Crystal & Symmetry & Case & Theory & Remark & Result \\
\hline
Ge5Si2C & Cm & neutral Ge vacancy (site 2 of 5), 32-atom cell & SOGGA11 & - & density of states within about 0.4 eV of the Fermi level 0.191 states/eV per atom \\
PtAgCu2 & P4/mmm & (110) surface, 7.9 Å film & r²SCAN+SOC & - & calculated band gap 0.00 eV \\
orthorhombic TiAgYS$_4$ & Imma & - & SCAN & - & volume 21.9 Å³ per atom \\
tetragonal AlGaCu$_2$Se$_4$ & I$\bar{4}$2m & Sn replacing Al (SnAl), 1 out of 5 & PBEsol+D3(BJ) & doubtful: the moment doesn't fit the electron count, so bands are partly filled on this k-mesh & net spin moment of the cell 0.627 μB; largest spin moment on one atom 0.066 μB \\